Calculated properties

At the DFT (PBEsol) level, Nb(Fe)⁰ in LiNbFeSn (F-43m) (calculated in a cell of 32 atoms) (remark: doubtful) shows a total spin moment per cell of 0.378 Bohr magnetons and a maximum site-projected spin moment of 0.064 Bohr magnetons. According to DFT (PBEsol), Ir(Hf)⁰ in Hf₄FeIr₃ (I4/mmm) (calculated in a cell of 32 atoms) (remark: doubtful) has a total spin moment per cell of 5.62 Bohr magnetons.